Relaxed structures from a DFT study of an ordered monolayer of the amine C6H7N (R-NH2 → RNH2*, R = phenyl) on bare β-Mo2N(001); 3.69 molecules per nm², 2 per cell

They can include metastable forms, forms that only their symmetry keeps from distorting, and reference structures, such as a clean host or a free molecule. Many lattices were held, and may come from another functional. Learned potentials proposed many of the starting structures, and made any amorphous part.

A slab (12 C, 14 H, 24 Mo and 14 N atoms), relaxed in rev-vdW-DF2 with the first 18 atoms held:
64
Lattice="-3.0036 9.0108 0 -6.0072 0 0 0 0 30" pbc="T T F"
Mo -3.004 0 1
Mo -6.007 3.004 1
Mo -3.004 6.007 1
N -1.502 1.502 1.111
N -4.505 4.505 1.111
N -7.509 7.509 1.111
Mo 0 0 1.221
Mo -3.004 3.004 1.221
Mo -6.007 6.007 1.221
Mo -4.505 1.502 2.975
Mo -1.502 4.505 2.975
Mo -4.505 7.509 2.975
N -3.004 0 3.085
N -6.007 3.004 3.085
N -3.004 6.007 3.085
Mo -1.502 1.502 3.196
Mo -4.505 4.505 3.196
Mo -7.509 7.509 3.196
N -4.518 7.508 5.027
N -4.496 1.5 5.057
N -7.5 4.511 5.065
Mo -2.963 3.037 5.2
Mo -6.024 6.005 5.164
Mo -3.03 8.984 5.178
Mo -2.997 0.023 5.296
Mo -6.006 2.983 5.298
Mo -3.025 5.996 5.275
Mo -4.538 1.514 7.034
Mo -1.523 1.488 7.007
Mo -4.473 4.575 7.023
Mo -7.51 7.467 7.109
Mo -4.402 7.497 7.112
Mo -1.652 4.517 7.204
N -6.004 0.067 7.3
N -3.055 2.937 7.334
N -6.001 5.999 7.256
C -2.936 5.26 8.871
C -2.968 6.721 8.929
H -3.941 4.763 9.095
N -1.898 1.29 9.303
H -2.523 2.108 9.319
H -5.66 2.704 9.311
N -4.245 7.301 9.261
H -2.513 0.466 9.365
C -7.782 7.454 9.38
C -1.789 4.569 9.484
H -4.962 6.626 9.575
H -7.989 8.487 9.687
H -1.999 3.587 9.908
H -4.139 8.056 9.943
C -5.779 2.104 10.225
C -6.908 5.353 10.329
C -6.923 6.714 10.296
C -0.929 1.332 10.374
H -6.269 4.819 11.04
H -6.321 7.283 11.014
H -3.939 2.764 11.14
C -4.827 2.132 11.246
C -1.133 0.607 11.555
H -2.067 0.053 11.698
C -5.006 1.372 12.406
C -6.167 0.611 12.56
H -4.252 1.389 13.195
H -0.32 0.029 13.469

A slab (12 C, 14 H, 24 Mo and 14 N atoms), relaxed in rev-vdW-DF2 with the first 18 atoms held:
64
Lattice="-3.0036 9.0108 0 -6.0072 0 0 0 0 30" pbc="T T F"
Mo -3.004 0 1
Mo -6.007 3.004 1
Mo -3.004 6.007 1
N -1.502 1.502 1.111
N -4.505 4.505 1.111
N -7.509 7.509 1.111
Mo 0 0 1.221
Mo -3.004 3.004 1.221
Mo -6.007 6.007 1.221
Mo -4.505 1.502 2.975
Mo -1.502 4.505 2.975
Mo -4.505 7.509 2.975
N -3.004 0 3.085
N -6.007 3.004 3.085
N -3.004 6.007 3.085
Mo -1.502 1.502 3.196
Mo -4.505 4.505 3.196
Mo -7.509 7.509 3.196
N -4.498 7.495 5.023
Mo -6.004 0.005 5.092
N -4.513 1.5 5.067
N -1.512 4.504 5.063
Mo -3.04 2.985 5.214
Mo -6.008 6.024 5.215
Mo -2.97 0.011 5.286
Mo -6.018 3.026 5.33
Mo -3.012 5.994 5.311
Mo -1.509 1.493 6.988
Mo -4.499 4.5 6.993
Mo -7.476 7.588 7.015
Mo -7.495 4.517 7.135
Mo -4.56 7.465 7.09
N -0.058 0.009 7.158
Mo -4.388 1.445 7.172
N -2.992 3.045 7.353
N -6.02 5.982 7.36
C -3.92 0.082 8.942
H -7.42 8.046 9.014
N -4.793 7.901 9.27
H -5.872 0.992 9.415
C -4.799 1.166 9.434
H -6.395 3.627 9.44
N -7.263 4.176 9.424
C -2.574 0.078 9.511
H -2.04 3.521 9.588
H -5.27 7.084 9.689
H -3.869 7.98 9.712
H -3.289 5.72 10.014
C -2.144 1.028 10.418
C -4.322 2.081 10.422
C -7.254 5.209 10.41
C -2.415 5.947 10.633
H -1.161 0.92 10.884
C -3.024 2.058 10.878
H -5.037 2.774 10.877
H -5.198 4.898 11.006
C -6.103 5.493 11.155
C -2.427 6.958 11.596
H -2.69 2.747 11.659
H -3.342 7.526 11.783
C -6.123 6.515 12.113
C -7.281 7.259 12.33
H -5.226 6.715 12.704
H -7.293 8.061 13.07

A slab (12 C, 14 H, 24 Mo and 14 N atoms), relaxed in rev-vdW-DF2 with the first 18 atoms held:
64
Lattice="-3.0036 9.0108 0 -6.0072 0 0 0 0 30" pbc="T T F"
Mo -3.004 0 1
Mo -6.007 3.004 1
Mo -3.004 6.007 1
N -1.502 1.502 1.111
N -4.505 4.505 1.111
N -7.509 7.509 1.111
Mo 0 0 1.221
Mo -3.004 3.004 1.221
Mo -6.007 6.007 1.221
Mo -4.505 1.502 2.975
Mo -1.502 4.505 2.975
Mo -4.505 7.509 2.975
N -3.004 0 3.085
N -6.007 3.004 3.085
N -3.004 6.007 3.085
Mo -1.502 1.502 3.196
Mo -4.505 4.505 3.196
Mo -7.509 7.509 3.196
N -4.506 1.482 5.004
Mo -3.004 2.998 5.068
N -1.512 4.499 5.101
N -4.522 7.5 5.095
Mo -6.004 0.02 5.207
Mo -3.02 0 5.299
Mo -5.976 3.016 5.283
Mo -6.059 5.989 5.256
Mo -3.013 6.013 5.326
Mo -1.476 1.571 7.018
Mo -4.482 4.519 6.978
Mo -4.558 1.489 7.068
N -3.056 3.023 7.131
Mo -7.526 7.5 7.051
Mo -4.51 7.523 7.081
Mo -7.366 4.437 7.21
N -3.029 8.998 7.342
N -5.964 6.04 7.419
H -1.434 1.911 8.97
C -6.956 2.993 8.957
N -4.785 1.864 9.237
H -2.938 3.856 9.376
H -7.263 6.418 9.408
N -7.397 7.445 9.372
C -1.868 4.011 9.512
H -6.482 7.883 9.532
H -5.217 0.999 9.598
C -5.641 2.969 9.592
H -3.897 6.555 9.599
H -3.871 1.955 9.7
C -3.636 7.317 10.349
C -8.347 7.853 10.356
C -5.288 3.787 10.643
C -7.51 4.724 10.701
H -4.299 3.676 11.099
C -6.244 4.663 11.231
H -2.277 5.299 11.217
C -4.548 7.71 11.329
H -3.962 0.145 11.389
H -5.533 7.241 11.355
C -7.989 8.77 11.355
H -5.988 5.203 12.144
C -5.92 0.183 12.305
C -4.205 8.662 12.295
H -5.628 0.916 13.06
H -4.933 8.967 13.051

A slab (12 C, 14 H, 24 Mo and 14 N atoms), relaxed in rev-vdW-DF2 with the first 18 atoms held:
64
Lattice="-3.0036 9.0108 0 -6.0072 0 0 0 0 30" pbc="T T F"
Mo -3.004 0 1
Mo -6.007 3.004 1
Mo -3.004 6.007 1
N -1.502 1.502 1.111
N -4.505 4.505 1.111
N -7.509 7.509 1.111
Mo 0 0 1.221
Mo -3.004 3.004 1.221
Mo -6.007 6.007 1.221
Mo -4.505 1.502 2.975
Mo -1.502 4.505 2.975
Mo -4.505 7.509 2.975
N -3.004 0 3.085
N -6.007 3.004 3.085
N -3.004 6.007 3.085
Mo -1.502 1.502 3.196
Mo -4.505 4.505 3.196
Mo -7.509 7.509 3.196
N -7.493 4.496 5.038
Mo -6.014 6.022 5.042
N -4.507 1.489 5.077
N -4.52 7.52 5.085
Mo -2.956 3 5.187
Mo -3.028 8.978 5.247
Mo -2.968 0.029 5.312
Mo -6.026 2.969 5.299
Mo -3.029 6.015 5.253
Mo -4.526 4.534 6.947
Mo -1.467 1.546 7.044
Mo -4.454 1.488 7.055
Mo -1.668 4.557 7.066
N -5.98 6.007 7.11
Mo -7.503 7.435 7.084
Mo -4.333 7.528 7.238
N -3.028 2.983 7.343
N -5.932 0.08 7.387
C -2.299 5.983 8.746
H -1.873 4.923 9.022
C -3.735 6.151 8.953
N -4.459 4.892 9.104
N -1.091 1.828 9.316
H -6.231 2.38 9.288
C -7.443 7.005 9.32
H -0.823 0.85 9.546
H -5.385 5.032 9.52
H -6.437 6.649 9.472
C -4.219 7.379 9.587
H -3.94 4.206 9.667
H -3.506 0.896 9.783
H -5.214 7.354 10.02
C -2.01 2.363 10.267
C -7.953 7.909 10.322
C -3.263 1.757 10.415
C -3.285 8.101 10.441
H -6.701 3.936 10.962
H -7.251 8.379 11.014
C -1.683 3.477 11.052
H -3.697 8.713 11.254
C -4.164 2.242 11.366
H -5.125 1.738 11.502
C -2.603 3.984 11.976
C -3.845 3.364 12.141
H -2.343 4.865 12.566
H -4.556 3.746 12.876
